With DFT (r2SCAN), we obtain for tetragonal Ca2MgCu3As4 (P-4m2) a per-atom electron population of the occupied Cu(3d) states of 9.8, a copper 3d band centre (filled states only, Fermi level at zero) of -3.37 eV, a per-atom electron population of the occupied As(4s) states of 1.8, an arsenic 4s band centre (filled states only, Fermi level at zero) of -11.41 eV, a per-atom electron population of the occupied As(4p) states of 4.4 and an arsenic 4p band centre (filled states only, Fermi level at zero) of -3.62 eV. Calculations on hexagonal Yb3Ge5 (P-62m) with DFT (r2SCAN) yield an electronic density of states at the Fermi level N(E_F) of 0.68 per eV per atom.